Calculated properties

| Formula | Symmetry | Case | Theory | Outward relaxation of surface S atoms relative to the slab center [Å] |
|---|---|---|---|---|
| nickel titanium sulfide NiTi2S4 | C2/m | (40-1) facet, terminated by S over Ti | r²SCAN | -0.03 |